According to r²SCAN, hexagonal Ca3AuSn3Ge2 in P-62m (remark: metallic, and in good metals electrons carry most of the heat) has a B/G of 5.42, a P-wave velocity V_P of 3.39 km s⁻¹, a speed of sound (transverse waves) of 1.30 km s⁻¹, an average sound velocity of 1.48 km s⁻¹, a Debye temperature θ_D of 151 K and a glass limit of κ_lat of 0.39 W/(m·K).
According to r²SCAN, trigonal RbKCuF6 in P312 has a F 2p orbital occupancy per atom of 5.6 and a band center ε_2p − E_VBM of occupied F states of -1.93 eV.
At the r²SCAN level, monoclinic La4FeOS6 in Cm shows a magnetic moment per atom of 0.00 Bohr magnetons per atom.
According to r²SCAN, orthorhombic La3Au4Ga4 in Immm has a mean Bader effective charge Q_B of La of 1.63 e, a mean Bader effective charge Q_B of Au of -1.29 e and a mean Bader effective charge Q_B of Ga of 0.06 e.
According to r²SCAN, tetragonal CuAl in P4/mmm has a real part of the relative permittivity at 633 nm of -25 and an ε_2 at 633 nm of 30.
According to r²SCAN+rVV10, Ba2IrAgN in P4/mmm has a Ba 5p orbital occupancy per atom of 5.9, a normalized first moment of the occupied Ba 5p projected density of states about E_F of -13.78 eV, an Ir 5d orbital occupancy per atom of 7.8, a normalized first moment of the occupied Ir 5d projected density of states about E_F of -2.80 eV, an Ag 4d orbital occupancy per atom of 9.9 and a normalized first moment of the occupied Ag 4d projected density of states about E_F of -5.02 eV.
According to r²SCAN, tetragonal Nb8Ir in I4/mmm has a worst-axis resistivity scaling figure of merit ρ_0 × λ of 11.0 ×10⁻¹⁶ Ω m².
According to r²SCAN, monoclinic Ce2Tc2Ge2C in C2/m has an ω_p of 1.90 eV, a Fermi velocity v_F (rms) of 1.98 ×10⁵ m/s, a ρλ of 32.0 ×10⁻¹⁶ Ω m², a plasma frequency along the direction where it is lowest of 1.29 eV, a maximum Drude plasma frequency of 2.51 eV and a ρ_0λ along the best axis of 21.2 ×10⁻¹⁶ Ω m².
At the r²SCAN level, orthorhombic TaNb2B4 in Immm shows a shear modulus of 217 GPa, a Young's modulus of elasticity of 522 GPa, a Poisson's ratio (μ) of 0.20, a density ρ of 9.35 g/cc, a bulk modulus −V(∂P/∂V) of 291 GPa and a Ranganathan–Ostoja-Starzewski anisotropy index of 0.09.
At the r²SCAN level, cubic ScMgPtGa in F-43m shows a perceptual lightness L* of 71, an a* value of 8, a b* (CIELAB color) of 7 and a CIELAB chroma C* of 10.
According to r²SCAN, filled skutterudite PrOs4Sb12 has a V_zz(Pr) of 0.00 ×10²¹ V/m², a V_zz(Sb) of -21.6 ×10²¹ V/m², a (V_xx − V_yy)/V_zz at the Sb site of 0.46, a modulus of the antimony nuclear quadrupole coupling e²Qq/h of 284 MHz and a highest Sb NQR frequency of 82.0 MHz.
According to r²SCAN, monoclinic YbSn(PO4)2 in C2/c has a calculated band gap including spin-orbit coupling of 0.00 eV.